Within HSE06, Al2 Ga1 O7 P1 (space group Cm) (remark: doubtful: it includes the strain energy of another functional's geometry) is found to have an energy relative to the composition-weighted average of Al₃PO₇ and Ga₃PO₇ in their R3m forms of 2.761 meV per atom.